{"compound": "TaTiZrLiC2S2", "space_group": "R-3m", "system": "(0001) facet", "method": "the study of adsorption in HSE06+D4 (starting from r2SCAN's structures)", "E_ads(H) from HSE06+D4 [eV]": 0.76}
{"compound": "HfGe", "space_group": "P2_1/m", "system": "(001) facet", "method": "the study of adsorption in HSE06+D4 (starting from r2SCAN's structures)", "E_ads(H) from HSE06+D4 [eV]": -0.14, "E_ads(N) from HSE06+D4 [eV]": -0.76, "E_ads(H) − E_ads(N) (HSE06+D4) [eV]": 0.62}
{"compound": "Al7Ru8Ta2Ge", "space_group": "Amm2", "system": "(001) facet", "method": "the study of adsorption in HSE06+D4 (starting from r2SCAN's structures)", "E_ads(H) from HSE06+D4 [eV]": -0.60}
{"compound": "Ni2WC8N8", "space_group": "I4/mcm", "system": "(101) facet", "method": "the study of adsorption in HSE06+D4 (starting from r2SCAN's structures)", "E_ads(H) from HSE06+D4 [eV]": -1.45}
{"compound": "MoZn3N4", "space_group": "P6_3mc", "system": "(10-10) facet", "method": "the study of adsorption in HSE06+D4 (starting from r2SCAN's structures)", "E_ads(H) from HSE06+D4 [eV]": 0.04}
{"compound": "A15 Mo3Ge", "system": "(100) facet", "method": "the study of adsorption in HSE06+D4 (starting from r2SCAN's structures)", "E_ads(H) from HSE06+D4 [eV]": -1.09, "E_ads(N) from HSE06+D4 [eV]": -1.39, "E_ads(H) − E_ads(N) (HSE06+D4) [eV]": 0.30}
{"compound": "alpha-SeO2", "system": "(201) facet, slab: large", "method": "the study of adsorption in HSE06+D4 (starting from r2SCAN+rVV10's structures)", "E_ads(H) from HSE06+D4 [eV]": -0.61}
{"compound": "In3Pd2Tm3", "space_group": "P-62m", "system": "(11-21) facet", "method": "the study of adsorption in HSE06+D4 (starting from r2SCAN's structures)", "remark": "on one of two sides that nearly tie", "E_ads(H) from HSE06+D4 [eV]": -0.78, "energy of adsorption of CO from the D4-corrected HSE06 hybrid functional [eV]": -1.24, "E_ads(H) − E_ads(CO) (HSE06+D4) [eV]": 0.46}
{"compound": "RhLu3S6", "space_group": "Fdd2", "system": "(100) facet, slab: large", "method": "the study of adsorption in HSE06+D4 (starting from r2SCAN+rVV10's structures)", "E_ads(H) from HSE06+D4 [eV]": -0.11}
{"compound": "InTlAgCa", "space_group": "P2_1/m", "system": "(100) facet", "method": "the study of adsorption in HSE06+D4 (starting from r2SCAN's structures)", "E_ads(H) from HSE06+D4 [eV]": -0.19, "energy of adsorption of CO from the D4-corrected HSE06 hybrid functional [eV]": -0.83, "E_ads(H) − E_ads(CO) (HSE06+D4) [eV]": 0.64}
{"compound": "AlAg5", "space_group": "P-62m", "system": "(0001) facet", "method": "the study of adsorption in HSE06+D4 (starting from r2SCAN's structures)", "E_ads(H) from HSE06+D4 [eV]": -0.24}
{"compound": "Sr4Ni3O10", "space_group": "P21/c", "system": "(010) surface", "method": "the study of adsorption in HSE06+D4 (starting from r2SCAN's structures)", "E_ads(H) from HSE06+D4 [eV]": -3.11}
{"compound": "Ba4P2S", "space_group": "I-42d", "system": "(100) surface", "method": "the study of adsorption in HSE06+D4 (starting from r2SCAN+rVV10's structures)", "remark": "at this coverage", "E_ads(H) from HSE06+D4 [eV]": 0.22}
{"compound": "AgZr3Te6", "space_group": "P-31m", "system": "(0001) surface", "method": "the study of adsorption in HSE06+D4 (starting from r2SCAN's structures)", "E_ads(H) from HSE06+D4 [eV]": 0.69, "energy of adsorption of CO from the D4-corrected HSE06 hybrid functional [eV]": -0.71, "E_ads(H) − E_ads(CO) (HSE06+D4) [eV]": 1.40}
{"compound": "monoclinic Ni4B3", "system": "(11-1) facet", "method": "the study of adsorption in HSE06+D4 (starting from r2SCAN's structures)", "E_ads(H) from HSE06+D4 [eV]": -0.47, "energy of adsorption of CO from the D4-corrected HSE06 hybrid functional [eV]": -1.75, "E_ads(H) − E_ads(CO) (HSE06+D4) [eV]": 1.28}
{"compound": "NiB", "space_group": "Cmcm", "system": "(111) surface", "method": "the study of adsorption in HSE06+D4 (starting from r2SCAN's structures)", "E_ads(H) from HSE06+D4 [eV]": -0.54, "E_ads(S) from HSE06+D4 [eV]": -1.64, "E_ads(H) − E_ads(S) (HSE06+D4) [eV]": 1.10}
{"compound": "NbTiC2", "space_group": "R-3m", "system": "(10-14) facet", "method": "the study of adsorption in HSE06+D4 (starting from r2SCAN's structures)", "E_ads(H) from HSE06+D4 [eV]": -0.08}
{"compound": "MoNbBC", "space_group": "Cmcm", "system": "(010) facet", "method": "the study of adsorption in HSE06+D4 (starting from r2SCAN's structures)", "E_ads(H) from HSE06+D4 [eV]": 0.05}
{"compound": "La3AlBr3", "space_group": "Pm-3m", "system": "(100) surface", "method": "the study of adsorption in HSE06+D4 (starting from r2SCAN+rVV10's structures)", "E_ads(H) from HSE06+D4 [eV]": -0.46}
{"compound": "Ta2Ge3", "space_group": "I4/mmm", "system": "(001) surface", "method": "the study of adsorption in HSE06+D4 (starting from r2SCAN's structures)", "E_ads(H) from HSE06+D4 [eV]": 0.31, "E_ads(Cl) from HSE06+D4 [eV]": -0.67, "E_ads(H) − E_ads(Cl) (HSE06+D4) [eV]": 0.98}
{"compound": "Sc2Ti2Cu2C3", "space_group": "P-3m1", "system": "(0001) surface", "method": "the study of adsorption in HSE06+D4 (starting from r2SCAN's structures)", "E_ads(H) from HSE06+D4 [eV]": -0.23}
{"compound": "α-MgLiN", "space_group": "F-43m", "system": "(110) facet", "method": "the study of adsorption in HSE06+D4 (starting from r2SCAN's structures)", "remark": "at this coverage", "E_ads(H) from HSE06+D4 [eV]": -1.16}
{"compound": "Mn13Ge2I24", "space_group": "P-31c", "system": "(0001) facet, slab: large", "method": "the study of adsorption in HSE06+D4 (starting from r2SCAN's structures)", "E_ads(H) from HSE06+D4 [eV]": -0.36}
{"compound": "Al2Ni3Ti", "space_group": "P-3m1", "system": "(01-12) facet", "method": "the study of adsorption in HSE06+D4 (starting from r2SCAN's structures)", "E_ads(H) from HSE06+D4 [eV]": -1.11, "E_ads(N) from HSE06+D4 [eV]": -2.11, "E_ads(H) − E_ads(N) (HSE06+D4) [eV]": 1.01}
{"compound": "B33 HfNi", "space_group": "Cmcm", "system": "(010) surface", "method": "the study of adsorption in HSE06+D4 (starting from r2SCAN's structures)", "E_ads(H) from HSE06+D4 [eV]": -1.02, "E_ads(S) from HSE06+D4 [eV]": -3.28, "E_ads(H) − E_ads(S) (HSE06+D4) [eV]": 2.26}
{"compound": "Ag5Cu", "space_group": "P-62m", "system": "(0001) facet", "method": "the study of adsorption in HSE06+D4 (starting from r2SCAN's structures)", "E_ads(H) from HSE06+D4 [eV]": -0.09, "energy of adsorption of CO from the D4-corrected HSE06 hybrid functional [eV]": -0.85, "E_ads(H) − E_ads(CO) (HSE06+D4) [eV]": 0.75}
{"compound": "rock-salt TbP", "system": "(100) facet", "method": "the study of adsorption in HSE06+D4 (starting from r2SCAN's structures)", "E_ads(H) from HSE06+D4 [eV]": 0.54, "energy of adsorption of CO from the D4-corrected HSE06 hybrid functional [eV]": -0.55, "E_ads(H) − E_ads(CO) (HSE06+D4) [eV]": 1.09}
{"compound": "In3Hf6C4", "space_group": "P-6m2", "system": "(0001) facet", "method": "the study of adsorption in HSE06+D4 (starting from r2SCAN's structures)", "E_ads(H) from HSE06+D4 [eV]": 0.28}
{"compound": "L12 Al3Ti", "system": "(111) facet", "method": "the study of adsorption in HSE06+D4 (starting from r2SCAN's structures)", "E_ads(H) from HSE06+D4 [eV]": -0.29, "E_ads(N) from HSE06+D4 [eV]": -1.28, "E_ads(H) − E_ads(N) (HSE06+D4) [eV]": 0.99}
{"compound": "InCuS2", "space_group": "Cm", "system": "(010) facet", "method": "the study of adsorption in HSE06+D4 (starting from r2SCAN's structures)", "remark": "at this coverage", "E_ads(H) from HSE06+D4 [eV]": 0.32}
{"compound": "La6SiTe5", "space_group": "P-3m1", "system": "(01-14) facet", "method": "the study of adsorption in HSE06+D4 (starting from r2SCAN+D4's structures)", "E_ads(H) from HSE06+D4 [eV]": -0.43}
{"compound": "Ni2Sn5", "space_group": "I4/m", "system": "(110) surface", "method": "the study of adsorption in HSE06+D4 (starting from r2SCAN's structures)", "E_ads(H) from HSE06+D4 [eV]": 0.08}